With RPA+ on HSE06's orbitals, we obtain for Be(i) migration in β-Si3N4 (doubly positive) (remark: this method missed its lab check) a migration energy along the [0 0 1] direction of 0.12 eV.
With r2SCAN with HSE06 band edges, we obtain for F on the O site (F(O)) in κ-Al2O3 (site 4a at 0.02 0.82 0.13, in the growth that favours it most) (remark: further charges may be stable) a formation energy with the Fermi level at midgap of -0.08 eV.
Calculations on antisite Se on the B sublattice (Se(B)) in ordered AgBSe0.5S1.5 (C2, monoclinic) with r2SCAN with HSE06 band edges yield an E(2−/3−) - E_VBM of 2.08 eV and an E_CBM - E(2−/3−) of 0.66 eV.
Calculations on the dilute limit of Al doping in monoclinic Nb6C5 (C2/m, monoclinic) with r2SCAN (remark: it replaces Nb; with a chemical potential of -1.28 eV for the replaced atom) yield an E_sol relative to the pure solute element of 0.82 eV.
Calculations on the (100) surface plane of Ir3 Sn7 (Im-3m, cubic) (terminated by IrSn2 (out of IrSn4), with Ir4Sn4 beneath) with r2SCAN yield a vacuum work function of 4.3 eV.
With HSE06, we obtain for the (001) surface of Zr2Pt2GaBi (I-42d) (ending in Zr2GaBi over 2 Pt, from the bulk band edges) an electron affinity χ of 3.1 eV.
Calculations on Sr on the Si site (Sr(Si)) in β-SiC with r2SCAN with HSE06 band edges yield a zero-phonon line for hole capture in charge state 0 of 1.18 eV, a d_FC (hole capture, initial charge state 0) of 0.40 eV, an average vibrational quantum for hole capture by a center of charge 0 of 71 meV, a classical nonradiative hole-trapping barrier (defect charge 0 before capture) of 0.38 eV, a peak emission energy E_em for hole capture at charge 0 (if radiative) of 0.78 eV and an emission FWHM at room temperature for hole capture in charge state 0 of 0.42 eV.
With PBE0, we obtain for a boron–nitrogen divacancy (V(B)–V(N)) in h-BN (P6_3/mmc, hexagonal) (remark: the host may rearrange around v_B–v_N(+2); the host may rearrange around v_B–v_N(+1)) an E(2+/+) - E_VBM of 0.59 eV.
Calculations on the (10-11) surface of Rb2Pb(SeO4)2 (R-3m) (ending in half a plane of Pb over Rb, from the bulk band edges) with r2SCAN yield a VBM depth below vacuum of 6.0 eV.
Calculations on antisite Sb on the Cd sublattice (Sb(Cd)) in chalcopyrite CdSiSb2 with r2SCAN+rVV10 with HSE06 band edges (remark: further charges may be stable) yield a zero-phonon line for hole capture in charge state -1 of 0.51 eV, a d_FC (hole capture, initial charge state -1) of 0.17 eV, an average vibrational quantum for hole capture by a center of charge -1 of 13 meV, a lower bound on the Huang–Rhys factor S for hole capture in charge state -1 of 13.1, a classical nonradiative hole-trapping barrier (defect charge -1 before capture) of 0.16 eV and a peak emission energy E_em for hole capture at charge -1 (if radiative) of 0.34 eV.
Calculations on the (001) surface of YInO3 (Pnma) (ending in 2 O over O) with r2SCAN yield a filled surface-state position with respect to the VB maximum of 0.21 eV, an offset of the empty surface band minimum below the bulk CBM of 0.70 eV and a half the trace of the surface stress tensor (tensile positive) of 2.4 N/m.
Calculations on the (311) surface plane of O4 Y2 Zn1 (C2/m, monoclinic) (terminated by ZnO (out of O4 Y2 Zn1), with Y2O3 (out of O4 Y2 Zn1) and O4 Y2 Zn1 beneath) with r2SCAN yield a filled surface-state position with respect to the VB maximum of 0.16 eV and a half the trace of the surface stress tensor (tensile positive) of 0.9 N/m.
With r2SCAN with HSE06 band edges, we obtain for an Y interstitial (Y(i)) in N3 W1 Y1 (C2/c, monoclinic) (in the growth that favours it most) (remark: further charges may be stable) a formation energy with the Fermi level at midgap of 0.82 eV.
Calculations on the Al–H complex (Al(Ga)–H(i)) in wurtzite GaN with r2SCAN yield a metastable E(0/−) - E_VBM of 1.38 eV.
With r2SCAN, we obtain for the (101) surface of Mn5SiB2 (I4/mcm) (ending in Mn over Si and, on the other side, ending in B over Mn) a surface energy γ̄ (mean of top and bottom surfaces) of 2.44 J/m² and a tensile surface stress averaged over both faces and all in-plane directions of 0.9 N/m.
Calculations on the (100) surface plane of ordered PbZr0.5Ti0.5O3 (I4mm, tetragonal) (terminated by 2 O, with Pb2ZrTiO2 beneath, from the bulk band edges) with HSE06 yield a VBM depth below vacuum of 5.3 eV.
Calculations on a S-site vacancy (V(S)) in sodalite-type Mg4P6N12S with r2SCAN with HSE06 band edges (remark: further charges may be stable) yield a number of unpaired electrons (q = +2) of 0.00, a number of unpaired electrons (q = +1) of 1, a number of unpaired electrons (q = 0) of 0.00, a number of unpaired electrons (q = -1) of 1 and a number of unpaired electrons (q = -2) of 2.
With r2SCAN+rVV10 with HSE06 band edges, we obtain for a Se interstitial (Se(i)) in Ca2 Se3 Sr1 (P-3m1, trigonal) an E(2+/+) - E_VBM of 0.06 eV, an E_CBM - E(2+/+) of 2.91 eV, an E(+/0) - E_VBM of 0.36 eV and an E_CBM - E(+/0) of 2.61 eV.
Calculations on Si on Ga's site in MgGa2SnAs4 (I-42m) with r2SCAN+rVV10 with HSE06 band edges yield an E(+/0) - E_VBM of 1.16 eV and an E_CBM - E(+/0) of 0.01 eV.
Calculations on the (10-1) surface of HfZr5N6 (C2/m) (ending in HfZr5N6 over HfZr5N6) with r2SCAN yield an outward relaxation of surface N atoms relative to the slab center of 0.06 angstrom, an outward relaxation of surface Hf atoms relative to the slab center of -0.12 angstrom and an outward relaxation of surface Zr atoms relative to the slab center of -0.12 angstrom.
With r2SCAN, we obtain for the (131) surface plane of B3 V2 (Cmcm, orthorhombic) (B-terminated, with B and VB beneath) a specific surface energy of 2.8 J/m².
Calculations on As1 Cu1 In2 Se2 (I-4m2, tetragonal) with r2SCAN+rVV10 yield a Cu–Se nearest-neighbor distance of 2.42 angstrom and an In–As nearest-neighbor distance of 2.61 angstrom.
With r2SCAN, we obtain for the (111) surface plane of Ca1 La2 O6 Ti1 (P2_1/c, monoclinic) (O-terminated, with O and 2 O beneath) a calculated energy gap at the surface of 3.44 eV.
With r2SCAN, we obtain for the (101) surface plane of Ba3 Fe2 O5 Te1 (P4/mmm, tetragonal) (terminated by half a layer of BaTe, with O beneath, from the bulk band edges) a VBM depth below vacuum of 3.5 eV.
Calculations on the (11-2) surface plane of Ca1 F5 Ti1 (C2/c, monoclinic) (F-terminated, with F and F beneath) with r2SCAN+U yield a filled surface-state position with respect to the VB maximum of 0.88 eV and a half the trace of the surface stress tensor (tensile positive) of 0.8 N/m.
With r2SCAN+rVV10 with HSE06 band edges, we obtain for a Te-site vacancy (V(Te)) in ordered Hg0.4Cd0.4Zn0.2Te (I-4m2, tetragonal) (site 2c at 0 0.5 0.25) (remark: further charges may be stable) an E(2+/0) - E_VBM of 0.33 eV and an E_CBM - E(2+/0) of 0.55 eV.
Calculations on Mg on the Ga site (Mg(Ga)) in CuPt-ordered GaAs0.5P0.5 (site 3a at 0 0 0.5) with HSE06 yield an E(0/−) - E_VBM of 0.04 eV and an E_CBM - E(0/−) of 1.81 eV.
Calculations on the C–C complex (C(O)–C(O)) in beta-Ga2O3 (C2/m, monoclinic) with HSE06 yield a binding energy E_b (positive = bound) for E_F at midgap of 2.12 eV, a binding energy E_b (positive = bound) for E_F at the CBM of 2.72 eV and a binding energy E_b (positive = bound) for neutral pair from neutral constituents of 2.14 eV.
With r2SCAN with HSE06 band edges, we obtain for Ca on the Na site (Ca(Na)) in K1 Na2 O9 P3 (P-1, triclinic) (site 2i at 0.23 0.93 0.83, in the growth that favours it most) a formation energy with the Fermi level at midgap of 0.04 eV.
Calculations on N on the O site (N(O)) in klebelsbergite (Sb4O4(SO4)(OH)2) (site 4a at 0.12 0.49 0.59, in equilibrium with the phases into which the crystal would decompose) with r2SCAN with HSE06 band edges (remark: further charges may be stable) yield a formation energy in the +1 charge state with the Fermi level at the valence band maximum of 3.21 eV, a formation energy in the 0 charge state with the Fermi level at the valence band maximum of 3.73 eV and a formation energy in the -1 charge state with the Fermi level at the valence band maximum of 4.68 eV.
With r2SCAN with HSE06 band edges, we obtain for Al on the Hf site (Al(Hf)) in alpha-BaHf(PO4)2 (remark: further charges may be stable) a number of unpaired electrons (q = 0) of 1 and a number of unpaired electrons (q = -1) of 0.00.
With r2SCAN, we obtain for the (110) surface of TiVN2 (P4/mmm) (ending in TiVN2 over TiVN2) a specific surface energy of 1.5 J/m².